{"compound": "ordered Na0.75Li0.25H", "space_group": "Pm-3m, #221", "method": "PBE", "electron effective mass [electron masses]": 0.64}
{"compound": "Au", "space_group": "Fm-3m", "system": "(311) surface, 11.1 Å film", "method": "PBE", "work function [eV]": 5.10, "observed": "Au (Fm-3m): work function = 5.1 eV (approximate)"}
{"compound": "titanium disilicide", "system": "thin film exposing the (001) face, thickness of about 8 Å, with substitution of the outermost Ti by Nb", "method": "PBEsol", "work function [eV]": 4.07}
{"compound": "GeS", "space_group": "R3m", "system": "(11-20) surface, 22.6 Å film", "method": "BLYP", "remark": "doubtful: it includes the strain energy of another functional's geometry", "surface energy [J/m²]": -0.14}
{"compound": "α′-Ag3In", "system": "Sn replacing In (Sn_In), 1-in-8 replacement", "method": "PBE", "remark": "doubtful", "density of states within about 0.4 eV of the Fermi level [states/eV per atom]": 0.339}
{"compound": "indium monochloride", "space_group": "Cmcm, #63", "system": "neutral H interstitial (H_i), 24-atom supercell, In-rich conditions", "method": "r²SCAN", "formation energy [eV]": 1.42}
{"compound": "Ir2NbVO8", "space_group": "Pmmm, #47", "system": "N replacing O (N_O) (next to 1 Ir and 2 Nb), 1-in-16 replacement", "method": "PBEsol", "lattice constant a [Å]": 3.071, "lattice constant b [Å]": 6.446, "lattice constant c [Å]": 6.472, "mean distance from the doped site to its 3 nearest neighbours [Å]": 1.941, "change in volume per atom [%]": 0.088}
{"compound": "VTiO4", "space_group": "Cmmm, #65", "method": "BLYP", "density of states within about 0.4 eV of the Fermi level [states/eV per atom]": 0.442, "spin polarisation near the Fermi level [%]": 96.10, "largest spin moment on one atom [μB]": 0.971}
{"compound": "YLuSe2F2", "space_group": "R-3m, #166", "system": "(11-20) facet, 4.0 Å thick film", "method": "HSE06", "calculated smallest direct gap [eV]": 3.858}
{"compound": "Sn3GeSe4", "space_group": "R3m", "method": "PBE", "remark": "doubtful: it includes the strain energy of another functional's geometry", "formation energy [eV per atom]": -0.35}
{"compound": "Ta6InSn", "space_group": "Pm-3", "system": "neutral Sn vacancy, 32-atom cell, from the pure elements", "method": "PET-MAD-S 1.6 (machine-learned potential)", "formation energy [eV]": 4.06}
{"compound": "NiAgIn4", "space_group": "I422, #97", "method": "SevenNet-0 (machine-learned potential)", "formation energy [eV per atom]": -0.05}
{"compound": "TaAsO5", "space_group": "P4/nmm", "method": "LDA", "volume [Å³ per atom]": 12.4}
{"compound": "ordered Si2.5Ge0.5C2", "space_group": "Cm, #8", "method": "PBE", "density of states within about 0.4 eV of the Fermi level [states/eV per atom]": 0.090}
{"compound": "PbSiGe2", "space_group": "R3m", "system": "neutral Pb vacancy, 28-atom cell", "method": "revPBE", "density of states within about 0.4 eV of the Fermi level [states/eV per atom]": 0.261}
{"compound": "CoAg", "space_group": "R-3m, #166", "method": "LDA", "magnetic moment [μB per atom]": 0.81}
{"compound": "sodium lanthanum oxide", "space_group": "R-3m, #166", "system": "(11-20) facet, 5.4 Å thick film", "method": "r²SCAN", "mean distance to the nearest neighbour [Å]": 2.325, "distance between the film's outermost nuclei [Å]": 3.555, "shortest distance between two atoms [Å]": 2.250}
{"compound": "ordered Cd0.5Zn0.5Te", "space_group": "I-42d, #122", "system": "(110) facet, 8.9 Å thick film", "method": "PBEsol", "electron affinity [eV]": 3.64}
{"compound": "ordered Cs0.5K0.5Br", "space_group": "R-3m, #166", "system": "(11-20) facet, 7.4 Å thick film", "method": "WC", "remark": "doubtful: it includes the strain energy of another functional's geometry", "surface energy [J/m²]": 0.19}
{"compound": "Sr2H2ClBr", "space_group": "P4mm, #99", "system": "Se replacing Cl (Se_Cl), 1-in-4 replacement", "method": "SevenNet-l3i5 (machine-learned potential)", "substitution energy [eV]": 1.91}
{"compound": "ordered W0.5Mo0.5Si2", "space_group": "C2/m, #12", "system": "neutral Mo-on-W antisite defect (Mo_W), supercell size: 36 atoms, reference: pure elements", "method": "PET-OMat-S (machine-learned potential)", "formation energy [eV]": -0.48}
{"compound": "PbSnTe2", "system": "(110) film, about 10 Å thick ({100} on the underlying cubic axes), with Cd for the outermost Sn", "method": "LDA", "density of states within about 0.2 eV of the Fermi level [states/eV per atom]": 0.174}
{"compound": "WMoO6", "space_group": "Amm2", "system": "sheet, 1 layer", "method": "LDA", "remark": "doubtful: it includes the strain energy of another functional's geometry", "formation energy [eV per atom]": -2.29}
{"compound": "L11 PtCu", "space_group": "R-3m, #166", "system": "(10-10) facet, 5.5 Å thick film", "method": "PBE", "work function [eV]": 5.10}
{"compound": "elemental iron", "space_group": "Fm-3m, #225", "system": "(111) facet, 7.9 Å thick film", "method": "PBE", "remark": "doubtful", "density of states within about 0.2 eV of the Fermi level [states/eV per atom]": 2.300}
{"compound": "silicon(IV) oxide", "space_group": "C2, #5", "system": "Al replacing Si (Al_Si) (site 3 of 4), 12.5% Al-doped", "method": "PBEsol", "calculated widest gap near the Fermi level [eV]": 5.494, "calculated gap between filled and empty levels [eV]": 0.150, "observed": "undoped SiO2 (phase not stated): band gap = 9.0 eV (300 K)"}
{"compound": "WSeTe", "system": "Sb replacing W (Sb_W) in a sheet, 1-in-12 replacement", "method": "PBEsol", "largest spin moment on one atom [μB]": 0.076}
{"compound": "GeSiN2O", "space_group": "Cm", "system": "(010) surface, 7.5 Å film", "method": "PBE+D3", "remark": "doubtful: it includes the strain energy of another functional's geometry", "surface energy [J/m²]": 1.96}
{"compound": "GaPN2O", "space_group": "Cm, #8", "system": "(010) facet, 13.2 Å thick film", "method": "PBEsol", "mean distance to the nearest neighbour [Å]": 1.642, "distance between the film's outermost nuclei [Å]": 13.52, "shortest distance between two atoms [Å]": 1.530}
{"compound": "ordered Ga0.5Al0.5N", "space_group": "P3m1, #156", "system": "(11-20) facet, 4.8 Å thick film", "method": "PBE", "ionization energy [eV]": 5.44}
{"compound": "SnPtS2Se2", "space_group": "C2/m, #12", "method": "rev-vdW-DF2", "remark": "doubtful: the gap is so narrow that the bands may be inverted", "electron effective mass [electron masses]": 0.43}
{"compound": "TiW3Fe8", "space_group": "P3m1, #156", "method": "LDA", "density of states within about 0.4 eV of the Fermi level [states/eV per atom]": 1.369}